HSE06 predicts that LiCr$_3$O(PO$_4$)$_3$ (space group P2$_1$/m, No. 11) has a largest atomic moment of 2.46 μB, a magnetisation of 0.40 T and a lead of parallel spins over the best other order of 0.0 meV per magnetic atom.

r2SCAN predicts that Dy$_6$InS$_4$ (space group C2/m, No. 12) has a volume of 23.9 Å³/atom.

r2SCAN+DMFT at 600 K with a fixed double counting predicts that Mn$_3$Fe$_5$ (space group Cmmm, No. 65) has a magnetic ions' share of the states at the poorer edge of the gap by DMFT, taken as 0 if there is no gap or a wide band sets it of 0.00 %.

r2SCAN+rVV10 predicts that Ca$_3$NBr$_3$(10$\bar{2}$) (space group P2$_1$/m, No. 11) has a surface energy of 0.34 J/m2.